Computed values

We ran ωB97M-V//ωB97X-D3(BJ) on gaseous Zr(SiH3)(NMe2)3 (name: tris(dimethylamido)(silyl)zirconium) and found that its Zr 4d contribution to the orbital occupied by the extra electron at the optimized anion geometry is 84 %, its H 1s contribution to the orbital occupied by the extra electron at the optimized anion geometry is 6 %, its proportion of the additional electron's orbital in the relaxed negative ion not described by the free atoms' occupied shells is 5 % and its excess-electron orbital RMS radius (optimised anion) is 1.8 angstrom.